Calculated properties

With r2SCAN, we obtain for Ba2Ag5Au12 (R-3m) an average imaginary part of the interband relative permittivity (800–2500 nm) of 39. Calculations on SrRhIrB2 (I-4m2) with r2SCAN yield an average imaginary part of the interband relative permittivity (800–2500 nm) of 24. Calculations on Li2CuSn2 (I41/amd, #141) with r2SCAN yield an average imaginary part of the interband relative permittivity (800–2500 nm) of 18. With r2SCAN, we obtain for YRhSn2 (Cmcm) an average imaginary part of the interband relative permittivity (800–2500 nm) of 25.